Computed values

According to r²SCAN, AgTe3 in Im-3m (remark: doubtful) has a density of states within about 0.4 eV of the Fermi level of 0.486 states/eV per atom. According to r²SCAN, orthorhombic N3Nb2Ta in Pmn2_1 has a density of states within about 0.4 eV of the Fermi level of 0.079 states/eV per atom. According to r²SCAN, In at the Al position (site 2 of 2) in monoclinic Al4CaSi4Sr in P2/m (with 25% indium) has a density of states within about 0.4 eV of the Fermi level of 0.096 states/eV per atom. At the PBEsol+D3 level, monoclinic SSb2Te2 in C2/m (remark: doubtful: the average over energy may be far from the value at the Fermi level itself, and can even change the other way) shows a density of states within about 0.4 eV of the Fermi level of 0.060 states/eV per atom. At the r²SCAN level, orthorhombic CoScSi in Pnma shows a density of states within about 0.4 eV of the Fermi level of 0.492 states/eV per atom. According to LAK, Fe3CoNi4B4 in Amm2 has a density of states within about 0.4 eV of the Fermi level of 0.540 states/eV per atom, a spin polarisation near the Fermi level of -47.96 % and a largest spin moment on one atom of 2.723 μB. According to GGA-PBEsol, a neutral vacant O site (site 2 of 2) in orthorhombic BaNb2O6Sr in Cmmm (30-atom host supercell) has a density of states within about 0.4 eV of the Fermi level of 0.311 states/eV per atom. At the rev-vdW-DF2 level, trigonal NiSeTe in P3m1 shows a density of states within about 0.4 eV of the Fermi level of 0.503 states/eV per atom. According to LDA, trigonal GeSi2Sn in P3m1 has a density of states within about 0.4 eV of the Fermi level of 0.138 states/eV per atom. At the GGA-PBEsol level, N at the C position in rhombohedral CMgNi3 in R-3m (1 out of 7) (remark: doubtful) shows a density of states within about 0.4 eV of the Fermi level of 0.679 states/eV per atom. According to LDA, F substituting for C in α-Ta2C in P-3m1 (1 in 9) has a density of states within about 0.4 eV of the Fermi level of 0.386 states/eV per atom. According to GGA-PBEsol, orthorhombic AsNiP in Pca2_1 has a density of states within about 0.4 eV of the Fermi level of 0.222 states/eV per atom. According to LAK, vanadium at the Nb position in trigonal CNbTa in P3m1 (with 25% vanadium) has a density of states within about 0.4 eV of the Fermi level of 0.304 states/eV per atom. At the GGA-PBE level, a neutral vacant Hf site in rock-salt hafnium nitride (32-atom host supercell) shows a density of states within about 0.4 eV of the Fermi level of 0.275 states/eV per atom. According to revPBE, a neutral H interstitial defect in hexagonal C2NbSi in P6_3mc (32-atom host supercell) (remark: doubtful: the average over energy may be far from the value at the Fermi level itself, and can even change the other way) has a density of states within about 0.4 eV of the Fermi level of 0.390 states/eV per atom. At the r²SCAN+D3(BJ) level, a neutral vacant Ti site in 1T-titanium disulfide (27-atom host supercell) (remark: doubtful: the average over energy may be far from the value at the Fermi level itself, and can even change the other way) shows a density of states within about 0.4 eV of the Fermi level of 0.067 states/eV per atom. At the r²SCAN+D3(BJ)-ATM level, vanadium at the Ta position in trigonal MoS3TaTe in P3m1 (1 out of 4) shows a density of states within about 0.4 eV of the Fermi level of 0.228 states/eV per atom, a spin polarisation near the Fermi level of -6.25 %, a net spin moment of the cell of 2.417 μB and a largest spin moment on one atom of 1.472 μB. According to LDA, Cl substituting for O (site 3 of 4) in YBa2Cu3O7 in Pmmm (7.14% Cl) (remark: doubtful) has a density of states within about 0.4 eV of the Fermi level of 0.352 states/eV per atom. According to PBE+D3, Cd at the In position in orthorhombic Ga4In2P3Sb3 in Pmm2 (1 out of 4) has a density of states within about 0.4 eV of the Fermi level of 0.104 states/eV per atom. According to r²SCAN, Pd at the Ru position in tetragonal NiRuSi4 in P4/mmm (1 out of 4) has a density of states within about 0.4 eV of the Fermi level of 0.270 states/eV per atom. At the GGA-PBEsol level, S substituting for N in Hf2Mo2CN in Cmmm (1 in 4) shows a density of states within about 0.4 eV of the Fermi level of 0.621 states/eV per atom. At the LDA level, MgCu2-type BaPd2 shows a density of states within about 0.4 eV of the Fermi level of 0.302 states/eV per atom. At the GGA-PBE level, Ga at the Si position in orthorhombic GePt2Si in Pmc2_1 (1 out of 8) shows a density of states within about 0.4 eV of the Fermi level of 0.259 states/eV per atom. At the GGA-PBE level, Zr at the Ti position in half-Heusler FeSbTi (1 out of 8) shows a density of states within about 0.4 eV of the Fermi level of 0.853 states/eV per atom, a spin polarisation near the Fermi level of -64.18 %, a net spin moment of the cell of 7.419 μB and a largest spin moment on one atom of 1.417 μB. According to r²SCAN, a neutral vacant Ti site in orthorhombic TaTiW in Imma (36-atom host supercell) has a density of states within about 0.4 eV of the Fermi level of 0.755 states/eV per atom. According to PBE+U, cubic Cs2CuF6 in Fm-3m (remark: doubtful: the average over energy may be far from the value at the Fermi level itself, and can even change the other way) has a density of states within about 0.4 eV of the Fermi level of 0.461 states/eV per atom and a spin polarisation near the Fermi level of 59.89 %. According to LDA, Hf substituting for Zr in ZrTiSi4 in F222 (25% Hf) has a density of states within about 0.4 eV of the Fermi level of 0.357 states/eV per atom. At the optB88-vdW level, CsCl-type CdSr shows a density of states within about 0.4 eV of the Fermi level of 0.729 states/eV per atom. At the r²SCAN level, a neutral N interstitial in NiAl7 in P-1 (32-atom cell) shows a density of states within about 0.4 eV of the Fermi level of 0.378 states/eV per atom. According to GGA-PBEsol, a neutral Zr interstitial in CrB-type zirconium monosilicide (24-atom host supercell) has a density of states within about 0.4 eV of the Fermi level of 0.447 states/eV per atom. At the PBE+D2 level, Al at the Si position (site 1 of 4) in monoclinic Si4Ti3Zr in Pm (with 12.5% aluminum) shows a density of states within about 0.4 eV of the Fermi level of 0.433 states/eV per atom. At the LDA level, Al at the Si position (site 5 of 5) in monoclinic silicon carbide (SiC) in Cm (1 out of 15) shows a density of states within about 0.4 eV of the Fermi level of 0.065 states/eV per atom.